Simulation summary

[r²SCAN+rVV10] KBiGeS4 (P21/c): second-order elastic constant C46 = -0.3 GPa
[r²SCAN+rVV10] C9H10O4 (P-1): average electron effective mass = 3.80 m_0
[r²SCAN+U] rutile NiF2: electron effective mass mn* (density of states) = 2.4 m_0, Nc at 300 K = 9.3e+19 cm⁻³, energy difference from the first conduction band to the next with the same spin = 0.40 eV, effective mass of a hole (m*h) = 2.4 m_0, density of states effective mass of holes = 7.3 m_0, effective density of states for holes at T = 300 K = 4.9e+20 cm⁻³
[r²SCAN+U+rVV10] Tl3Fe2I8 (P1): distance to the convex hull = 66 meV per atom, density = 5.56 g/cm³, spin-orbit-corrected formation energy per atom = -0.430 eV per atom
[r²SCAN] RbCuBeSe2 (Cmme): mean atomic volume = 23.9 Å³/atom
[r²SCAN+rVV10] HgCdTeS (R3m): ε2^inter(3 eV) = 6.8, ε2^inter(5 eV) = 7.3
[r²SCAN] Mg6AgIn5 (Cmmm): ε2^inter(0.5 eV) = 83, ε2^inter(0.75 eV) = 34, ε2^inter(1 eV) = 16, ε2^inter(1.25 eV) = 28, ε2^inter(1.5 eV) = 29, ε2^inter(2 eV) = 27
[r²SCAN shifted to the HSE06 gap] Na2Ru2O7 (C2/m): calculated absorption onset relative to the band gap = 0.07 eV, E_onset (direct absorption, α = 10/μm) = 2.61 eV, direct absorption coefficient at 589 nm = 0.00 per μm, theoretical maximum power conversion efficiency of a 0.5 μm thick solar cell from direct absorption = 14.2 %
[r²SCAN] Ta2RhC (R-3m): mean imaginary part of the interband dielectric function from 800 to 2500 nm = 45
[r²SCAN] RhIr2O6 (P321): total magnetic moment per atom = 0.16 μB per atom
[r²SCAN] KRhNp2S4 (Cmcm): ΔHf = -1.67 eV per atom
[r²SCAN] Ba2YO4 (I4/mmm): hyperbolic spectral bandwidth Δ(ħω) = 0.92 eV, mean imaginary part of the interband dielectric function from 800 to 2500 nm = 7.2
[r²SCAN] TiNbPd (P-3m1): plasma frequency ωp = 4.27 eV, √⟨v_F²⟩ = 3.61 ×10⁵ m/s, bulk resistivity × electron mean free path = 10.9 ×10⁻¹⁶ Ω m², min. plasma freq. = 3.69 eV, maximum plasma frequency = 5.23 eV, resistivity scaling figure of merit ρλ for the best axis = 7.67 ×10⁻¹⁶ Ω m²
[r²SCAN] TaMoIr6 (P4/mmm): ratio of absorption cross-section to particle volume for a small sphere suspended in water at wavelengths of 400 to 700 nm = 6.8 μm²/μm³, ratio of absorption cross-section to particle volume for a small sphere suspended in water at wavelengths of 700 to 1350 nm = 2.7 μm²/μm³
[r²SCAN+rVV10] LaTh4Se5 (C2/m): 4p orbital population per Se atom (occupied states) = 4.2, centre of gravity of the occupied Se 4p states with respect to the Fermi energy = -5.01 eV
[r²SCAN] Ca4YbO(BO3)3 (Cm): mean atomic volume = 12.2 Å³/atom
[r²SCAN] Sr3Au2 (P4/mbm): plasma frequency ωp = 2.60 eV, √⟨v_F²⟩ = 3.26 ×10⁵ m/s, bulk resistivity × electron mean free path = 26.2 ×10⁻¹⁶ Ω m², min. plasma freq. = 2.53 eV, maximum plasma frequency = 2.74 eV, resistivity scaling figure of merit ρλ for the best axis = 25.4 ×10⁻¹⁶ Ω m²
[r²SCAN+rVV10] BaSrNiZn (R3m): CIE 1976 lightness = 80, a* = 3, b* (CIELAB color) = 4, CIELAB chroma = 5
[r²SCAN] Ba2Ir3 (Cmce): ratio of absorption cross-section to particle volume for a small sphere suspended in water at wavelengths of 400 to 700 nm = 13 μm²/μm³, ratio of absorption cross-section to particle volume for a small sphere suspended in water at wavelengths of 700 to 1350 nm = 3.9 μm²/μm³
[r²SCAN] Cs3NaPu2O9 (P-3m1): in-plane (ab) electron effective mass = 2.9 m_0, me* along c = 37 m_0
[r²SCAN+rVV10] Li2TlGaSe4 (I-4): shear modulus of elasticity = 15.5 GPa, Young's modulus E = 40.7 GPa, Poisson's ratio = 0.32, density = 5.04 g/cm³, modulus of hydrostatic compression = 36.5 GPa, universal elastic anisotropy (AU) = 1.0
[r²SCAN] SrCuTeO6 (P312): shear modulus of elasticity = 46.0 GPa, Young's modulus E = 120 GPa, Poisson's ratio = 0.30, density = 5.10 g/cm³, modulus of hydrostatic compression = 94.4 GPa, universal elastic anisotropy (AU) = 0.91
[r²SCAN+rVV10] LiReBr6 (C2/m): rhenium 5d density of states at the Fermi energy per eV per rhenium atom = 1.50, bromine 4p density of states at the Fermi energy per eV per bromine atom = 0.34
[r²SCAN] TiGaSi (Cmcm): ΔHf = -0.51 eV per atom